- C16H12Cl4N2O2 (space group C2/c): r2SCAN+rVV10 electron effective mass at 8° from the normal to the ab plane 1.5 mₑ, electron mass 8° off the a-axis 2.2 mₑ, electron effective mass along b 2.4 mₑ
- Rb2SnTe3 (space group P-1): r2SCAN+rVV10 electron mass 18° off the c-axis 0.97 mₑ, m_e* at 18° from [11−1] 1.2 mₑ, m_e* at 16° from [1−10] 2.8 mₑ
- PdCr(NH3)4O4 (space group I41/amd): r2SCAN+rVV10 in-plane electron effective mass m*_ab 9.4 mₑ, conduction-band effective mass along c 21 mₑ
- Tl2ZrSe3 (space group P21/m): r2SCAN+rVV10 electron effective mass along b 0.42 mₑ, m_e* at 2° from [10−1] 2.2 mₑ, m_e* at 17° from [101] 20 mₑ
- CaHfBr6 (space group P-31m): r2SCAN+rVV10 in-plane electron effective mass m*_ab 15 mₑ, conduction-band effective mass along c 0.59 mₑ
- ordered InAs0.5P0.5 (space group P-4m2): r2SCAN+rVV10 in-plane electron effective mass m*_ab 0.049 mₑ, conduction-band effective mass along c 0.050 mₑ
- C5H3N3O2 (space group P21/c): r2SCAN+rVV10 electron mass 9° off the c-axis 1.4 mₑ, electron effective mass along b 2.0 mₑ, electron effective mass at 9° from the normal to the bc plane 5.6 mₑ
- BaSi(BO3)2 (space group R-3): r²SCAN in-plane electron effective mass m*_ab 1.3 mₑ, conduction-band effective mass along c 0.95 mₑ
- NaSrP (space group P-62m): r2SCAN+rVV10 in-plane electron effective mass m*_ab 0.87 mₑ, conduction-band effective mass along c 0.16 mₑ
- CaS2O3·6H2O (space group P-1): r2SCAN+rVV10 m_e* at 3° from [01−1] 0.52 mₑ, electron effective mass at 9° from the normal to the bc plane 0.96 mₑ, electron effective mass at 24° from the b axis 1.3 mₑ
- Li8Mn4O11 (space group P1): r2SCAN+U electron effective mass at 19° from the normal to the bc plane 21 mₑ, electron mass 18° off the c-axis 44 mₑ
- Cu2CoSnS4 (space group I-42m): r²SCAN in-plane electron effective mass m*_ab 1.2 mₑ, conduction-band effective mass along c 9.4 mₑ
- Ba4Ru3PoO12 (space group C2/m): r²SCAN electron effective mass along b 3.1 mₑ, m_e* at 8° from [101] 11 mₑ
- TlSbF6 (space group R-3m): r²SCAN in-plane electron effective mass m*_ab 0.88 mₑ, conduction-band effective mass along c 1.3 mₑ
- ordered Mg0.5Hg0.5S (space group Cm): r²SCAN electron effective mass at 19° from the normal to the bc plane 0.18 mₑ, electron effective mass along b 0.19 mₑ, electron mass 19° off the c-axis 0.22 mₑ
- BaMn(SeO4)2 (space group R-3): r2SCAN+U in-plane electron effective mass m*_ab 0.50 mₑ, conduction-band effective mass along c 0.60 mₑ
- C10H12Cl2O4 (space group P21/c): r2SCAN+rVV10 conduction-band effective mass along c 1.8 mₑ, electron effective mass along b 6.4 mₑ
- KAmAsS4 (space group P21/m): r2SCAN+rVV10 electron effective mass along b 0.79 mₑ, electron mass 7° off the a-axis 1.6 mₑ, electron effective mass at 7° from the normal to the ab plane 7.6 mₑ
- NaCa2RhO4 (space group Cmmm): r²SCAN electron effective mass along b 0.73 mₑ, electron mass parallel to the a-axis 0.85 mₑ, conduction-band effective mass along c 1.0 mₑ
- ZnNiTcO4 (space group P1): r2SCAN+U m_e* at 16° from [10−1] 3.9 mₑ, electron effective mass at 13° from the normal to the ab plane 6.0 mₑ, m_e* at 21° from [1−10] 10 mₑ
- GaNb4Te8 (space group R3m): r2SCAN+rVV10 in-plane electron effective mass m*_ab 0.97 mₑ, conduction-band effective mass along c 1.7 mₑ
- Rb3TaPo2S2 (space group Fmm2): r2SCAN+rVV10 electron effective mass along b 0.57 mₑ, electron mass parallel to the a-axis 1.5 mₑ, conduction-band effective mass along c 2.5 mₑ
- BaGeRuO6 (space group P312): r²SCAN in-plane electron effective mass m*_ab 5.1 mₑ, conduction-band effective mass along c 4.4 mₑ
- TlMgCrF6 (space group Ima2): r2SCAN+U conduction-band effective mass along c 0.90 mₑ